DFT results

At the DFT-HSE06 level, HfTa$_2$Ge$_2$ [No. 127] (uniaxial strain ∥ [110]: +2%) shows a theoretical energy gap of 0.00 eV. At the B3PW91 level, MgV$_2$O$_5$ [No. 63] shows a theoretical energy gap of 3.54 eV. According to DFT-PBEsol, Pd$_3$In$_7$ [No. 229] (+2.4% strain along [001], no Poisson relaxation) has a theoretical energy gap of 0.00 eV. According to HSE03, TaPtSi [No. 62] has a theoretical energy gap of 0.00 eV.